| formula | case | theory | remark | result |
|---|---|---|---|---|
| TiN(111) covered by 2/3 ML O + 1/3 ML OH, both on the N sites that continue the bulk lattice | surface Ti atom (bonded to 3 O, and to 2 F of the adsorbate; 1.0 Å above the adsorbate-free surface's top heavy atom) beside reacted F2 (split into 2 × F (on Ti)), coverage 1.08 per nm² | RPBE ΔSCF on r2SCAN+rVV10 geometries | its lab check passed, but had no case like this; an idealized termination; its calibration, in a metal, may not carry over; other products may be lower | binding energy of the Ti 2p3/2 photoemission line (zero at the Fermi level, calibrated using one measured line) 456.36 eV |
| bare C54-TiSi2(001) | surface Ti atom (bonded to 7 Si, and to F of the adsorbate; 0.1 Å above the adsorbate-free surface's top heavy atom; one of 3 alike) beside reacted WF6 (split into F4W (on Si and Ti), F (on Si and Ti) and F (on Ti)), coverage 0.64 per nm² | PBEsol ΔSCF on r2SCAN+rVV10 geometries | its lab check passed, but had no case like this; the thin slab distorts; the surface is metastable, as it has a lower form; its calibration, in a metal, may not carry over; other products may be lower | binding energy of the Ti 2p3/2 photoemission line (zero at the Fermi level, calibrated using one measured line) 454.28 eV |
| pristine rutile TiO2(110) | surface Ti atom (bonded to 5 O, and to Cl of the adsorbate; 1.4 Å below the adsorbate-free surface's top heavy atom; one of 3 alike) beside the adsorbed product of the step HfCl4 → HfCl3* + Cl*, coverage 0.87 per nm² | r2SCAN ΔSCF on r2SCAN+rVV10 geometries | its lab check passed, but had no case like this; its calibration, in a metal, may not carry over; the product may have lower forms; less sure, as electrons probably drifted into a level that the hole pulls down; less sure for a transition metal in a compound | Ti 2p3/2 core ionization energy (relative to the vacuum level of the surface with no adsorbate, calibrated using one experimental peak) 463.89 eV |
| gaseous dichlorobis(cyclopentadienyl)titanium (TiCp2Cl2) | Ti atom (bonded to 2 Cl and 10 C), isolated molecule | PBEsol ΔSCF on r2SCAN+rVV10 geometries | its calibration, in a metal, may not carry over; less sure for a transition metal in a compound | Ti 2p3/2 binding energy (referenced to the vacuum level, calibrated to one measured line) 462.24 eV |
| sandwich of non-crystalline HfO2 between TiN(001) slabs (oxygen content raised by 5.2 atoms per nm²) | Ti atom (bonded to 1 O at 1.80 Å and 5 N at 2.09 to 2.24 Å; bonded to the added O; in the electrode's outer plane) at interstitial O (1.8 Å into the amorphous HfO2 from the electrode's outer plane) in a stack | LAK ΔSCF on r2SCAN geometries | atoms' shifts narrowly missed their lab check; one small model of the interface; the stack has a lower, rebuilt form; includes a wider rearrangement of the stack; atoms move off their sites | titanium 2p3/2 photoelectron binding energy Eb below the Fermi level, calibrated to one experimental reference line 455.91 eV; Ti 2p core-level shift relative to the mean binding energy inside the defect-free electrode 0.98 eV |
| non-crystalline Ta2O5 confined between the (001) faces of two TiN electrodes | Ti atom (bonded to 6 N at 2.10 to 2.14 Å; 4.2 Å into the electrode from the electrode's outer plane) in a stack | PBEsol ΔSCF on r2SCAN geometries | atoms' shifts narrowly missed their lab check; one small model of the interface | titanium 2p3/2 photoelectron binding energy Eb below the Fermi level, calibrated to one experimental reference line 455.55 eV; shift in Ti 2p binding energy from its average over the electrode's interior titanium atoms -0.01 eV; Ti 2p core-level shift in the initial-state approximation, referenced to the mean line inside the electrode -0.01 eV; final-state contribution to the Ti 2p core-level shift relative to the mean line inside the electrode 0.00 eV |
| clean (0001) surface of ruthenium | Ti atom (bonded to 4 Br, and to 4 Ru of the surface) of intact adsorbed TiBr4, coverage 0.99 per nm² | RPBE ΔSCF on r2SCAN+rVV10 geometries | its lab check passed, but had no case like this; partly dissociated, with a bond stretched by over 18%; its calibration, in a metal, may not carry over; less sure for a transition metal in a compound | binding energy of the Ti 2p3/2 photoemission line (zero at the Fermi level, calibrated using one measured line) 454.39 eV |
| unpassivated silicon (100) in the p(2×2) tilted-dimer structure | Ti atom (bonded to 4 O, and to 2 Si of the surface) of intact adsorbed Ti(OMe)4, coverage 0.85 per nm² | r2SCAN ΔSCF on r2SCAN+rVV10 geometries | its lab check passed, but had no case like this; its calibration, in a metal, may not carry over; less sure, as electrons probably drifted into a level that the hole pulls down; less sure for a transition metal in a compound | Ti 2p3/2 core ionization energy (relative to the vacuum level of the surface with no adsorbate, calibrated using one experimental peak) 461.85 eV |